Calculated properties

compound  system  method  remark  electromechanical coupling coefficient k_t² [%]
wurtzite-type AlN with zinc substituted on 16.7% and zirconium on 16.7% of the cation sites  (0001) layer biaxially strained by -3%, one Al32Zn8Zr8N48 quasirandom cell, no configurational averaging  DFT (LDA)  the same calculation in r2SCAN+rVV10 missed its lab check  5.8
wurtzite GaN with Sc on 12.5% of the cation sites  stress-free, one quasi-random Ga42Sc6N48 cell  r2SCAN+rVV10  not checked against measurements  3.4
wurtzite AlN with Sc on 41.7% of the cation sites  (0001) film at +2% biaxial strain, one quasi-random Al28Sc20N48 cell  DFT-PBEsol  the same calculation in r2SCAN+rVV10 missed its lab check; functionals disagree widely  53.1
w-GaN:Gd with Gd at 8.33% of cation sites  (0001) layer biaxially strained by -1%, one Ga44Gd4N48 quasirandom cell, no configurational averaging  DFT (r2SCAN)  not checked against measurements  1.8
w-Al0.83Sc0.17N:La with La at 12.5% of cation sites  stress-free, Al34Sc8La6N48 SQS supercell, one configuration  hybrid DFT (HSE06)  the same calculation in r2SCAN+rVV10 missed its lab check  12.5
wurtzite AlN with Mg on 33.3% of the cation sites and V on 16.7% of the cation sites  stress-free, one quasi-random Al24Mg16V8N48 cell  hybrid DFT (HSE06)  the same calculation in r2SCAN+rVV10 missed its lab check; functionals disagree widely  15.7
w-Ga0.75Sc0.25N:In with In at 8.33% of cation sites  stress-free, Ga32Sc12In4N48 SQS supercell, one configuration  r2SCAN+rVV10  not checked against measurements  7.5
vacancy-compensated Ca-doped wurtzite AlN (Ca on 6.25% of cation sites, vacancies on 2.08% of N sites)  stress-free, Al45Ca3N47 SQS supercell, one configuration  r2SCAN+rVV10  this method missed its lab check  16.6
w-Al0.67Sc0.33N:Gd with Gd at 12.5% of cation sites  stress-free, Al26Sc16Gd6N48 SQS supercell, one configuration  r2SCAN+rVV10  this method missed its lab check  21.3
w-Al0.67Sc0.33N:Ga with Ga at 8.33% of cation sites  (0001) layer biaxially strained by -2%, one Al28Sc16Ga4N48 quasirandom cell, no configurational averaging  DFT-PBEsol  the same calculation in r2SCAN+rVV10 missed its lab check  10.7
wurtzite-type AlN with magnesium substituted on 16.7% and titanium on 16.7% of the cation sites  (0001) layer biaxially strained by +2%, one Al32Mg8Ti8N48 quasirandom cell, no configurational averaging  DFT (LDA)  the same calculation in r2SCAN+rVV10 missed its lab check  30.3
w-GaN:Y with Y at 33.3% of cation sites  stress-free, Ga32Y16N48 SQS supercell, one configuration  DFT-PBEsol  not checked against measurements  11.4
w-ZnO:Ca with Ca at 25% of cation sites  (0001) layer biaxially strained by -1%, one Zn36Ca12O48 quasirandom cell, no configurational averaging  DFT (r2SCAN)  not checked against measurements  15.9
wurtzite-type AlN with indium substituted on 8.33% and yttrium on 8.33% of the cation sites  stress-free, Al40In4Y4N48 SQS supercell, one configuration  DFT (r2SCAN)  the same calculation in r2SCAN+rVV10 missed its lab check  7.0
wurtzite GaN with Sr on 4.17% of the cation sites and Ti on 4.17% of the cation sites  stress-free, one quasi-random Ga44Sr2Ti2N48 cell  r2SCAN+rVV10  not checked against measurements  1.9
w-AlN:La with La at 8.33% of cation sites  (0001) layer biaxially strained by +1%, one Al44La4N48 quasirandom cell, no configurational averaging  DFT (r2SCAN)  the same calculation in r2SCAN+rVV10 missed its lab check  7.7